model SiOCH: methylated a-SiO$_{2}$, 2.8 Si-CH$_{3}$ nm⁻², 1.4 OH nm⁻², reaction Ru(PhEt)(Et-chd) → Ru(PhEt)* + Et-chd (Ru(PhEt)(Et-chd) = (1-ethyl-1,4-cyclohexadiene)(ethylbenzene)ruthenium) at a full inhibitor layer of butylphosphonic acid (bound by BuPO3H2 + OH* → PC4H10O3* + H2O; 0.7 per nm²), in-plane cell area 1.45 nm², pressure of the gas 10 Pa
functional: transition-state theory on r2SCAN+rVV10
remark: not checked against measurements; no saddle was found; one patch of a glass that a learned potential made; the products lie above the transition state; the slab may have a lower form; with estimated vibrations
log10 of the net rate per site in s⁻¹ at 150 °C, for this reaction in the absence of competing ones: -39.1
log10 of the net rate per site in s⁻¹ at 250 °C, for this reaction in the absence of competing ones: -31.6
log10 of the net rate per site in s⁻¹ at 350 °C, for this reaction in the absence of competing ones: -26.5

β-Si$_{3}$N$_{4}$(0001) with 6.0 OH/nm² and 6.0 NH/nm², reaction O-H* + MoO2(acac)2 → O-MoO(OH)(acac)2* (MoO2(acac)2 = bis(acetylacetonato)dioxomolybdenum), in-plane cell area 1.50 nm², pressure of the gas 10 Pa
functional: transition-state theory on HSE06-D3(BJ)//r2SCAN+rVV10
remark: r2SCAN+rVV10 missed its lab check on sticking probabilities; a higher saddle may lie on the way; an unconfirmed saddle; from a constrained structure, not a true saddle; the product can fall back, so it assumes a further step that takes 1 s; the slab has a lower form; with estimated vibrations
log10 of the net rate per site in s⁻¹ at 150 °C, for this reaction in the absence of competing ones: -10.6
log10 of the net rate per site in s⁻¹ at 250 °C, for this reaction in the absence of competing ones: -10.7
log10 of the net rate per site in s⁻¹ at 350 °C, for this reaction in the absence of competing ones: -11.6
log10 of the net rate per site in s⁻¹ at 450 °C, for this reaction in the absence of competing ones: -12.2